DFT results

- SrRh2P4 (space group I4/mmm): r2SCAN absorption of a small sphere in water (400 to 700 nm) 19 μm²/μm³, absorption of a small sphere in water (700 to 1350 nm) 9.9 μm²/μm³
- YCoSi3 (space group Cmmm): r2SCAN states at the Fermi level 0.51 per eV per atom
- TiNb2C2 (space group C2/c): r2SCAN shear modulus 99.8 GPa, Young's modulus 259 GPa, Poisson ratio 0.30, density 6.64 g/cm³, hydrostatic bulk modulus 210 GPa, universal anisotropy index 0.82
- NaBiSn2S4 (space group Fmm2): r2SCAN interband ε2 (3 eV) 16, interband ε2 (5 eV) 6.4
- KReH2Cl8 (space group P-1): r2SCAN+rVV10 distance to the next valence band of its spin 0.07 eV
- Ti3ZnN (space group Pm-3m): r2SCAN unscreened plasma energy of free electrons 3.13 eV, lowest plasmon 15.37 eV, sunlight absorbed by an opaque piece 47 %, daylight through a 10 nm film 20 %, mean interband ε2 from 800 to 2500 nm 23
- LiCa2Ge3 (space group Pnnm): r2SCAN elastic constant (C11) 107 GPa, elastic constant (C12) 25.3 GPa, elastic constant (C13) 24.7 GPa, elastic constant (C22) 100 GPa, elastic constant (C23) 15.5 GPa, elastic constant (C33) 98.3 GPa
- Sr2PtAs3 (space group Fmmm): r2SCAN+rVV10 states at the Fermi level per eV per atom of its element (Sr 4d) 0.20, states at the Fermi level per eV per atom of its element (Pt 5d) 0.27, states at the Fermi level per eV per atom of its element (As 4s) 0.023, states at the Fermi level per eV per atom of its element (As 4p) 0.37
- Ti2RhPd (space group I4/mmm): r2SCAN resistivity times mean free path along worst axis 15.1 ×10⁻¹⁶ Ω m²
- BaNdAgS3 (space group Cmcm): r2SCAN+rVV10 electrons per atom (filled shells, Ag 4d) 9.8, band centre from the valence band top (filled shells, Ag 4d) -3.74 eV, electrons per atom (filled shells, Ba 5p) 6.0, band centre from the valence band top (filled shells, Ba 5p) -12.39 eV, electrons per atom (filled shells, Nd 5d) 1.9, electrons per atom (filled shells, S 3p) 5.0
- V5P4 (space group I4/m): r2SCAN elastic constant (C16) 11.9 GPa
- YSc3Zn2 (space group Pmc21): r2SCAN permittivity at 633 nm (ε1) -4.6, permittivity at 633 nm (ε2) 17
- Ba4N12Te (space group R-3): r2SCAN electrons per atom (filled shells, Ba 5p) 6.0, band centre from the Fermi level (filled shells, Ba 5p) -14.11 eV, electrons per atom (filled shells, N 2p) 3.3, band centre from the Fermi level (filled shells, N 2p) -7.33 eV, electrons per atom (filled shells, Te 5s) 1.9, band centre from the Fermi level (filled shells, Te 5s) -10.68 eV
- Tl2AgPu3O12 (space group C2/m): r2SCAN shifted to the HSE06 gap refractive index at long wavelengths 2.41, electronic permittivity 5.80, refractive index at 589 nm 2.73, birefringence at long wavelengths 0.144, birefringence at 589 nm 0.379, onset of direct absorption at 1 per μm 2.20 eV
- NiMn2SnO6 (space group P1): r2SCAN+U site moments (Ni) -1.69 μB
- NaAg2SbCl6 (space group R3): r2SCAN+rVV10 distance to the next valence band 0.00 eV